First-principles data

At the LDA level, Cd2Pb3SeTe4 (R-3m, #166) shows a formation energy of -0.35 eV per atom. According to SOGGA, MgO3Zn2 (P31m, #157) has a formation energy of -1.82 eV per atom. At the PBEsol level, Sc6Sn2N (Fm-3m) shows a formation energy of -0.92 eV per atom. According to LDA, F4RbY (P4/mmm, #123) has a formation energy of -3.94 eV per atom. According to r2SCAN+rVV10, AlNbO6Pb2 (P4/mmm, #123) has a formation energy of -2.41 eV per atom. Experiment gives AlAsO4 (P3121) a formation enthalpy of -1431.1 kJ/mol, or -2.4721 eV/atom (298.15 K). At the PBEsol level, AlAsO4 (F-43m, #216) shows a formation energy of -1.97 eV per atom. At the SCAN+rVV10 level, CsBaBr3 (I4/mcm) shows a formation energy of -2.44 eV per atom. According to LDA, HfSn2Ti (P4/mmm, #123) has a formation energy of -0.29 eV per atom.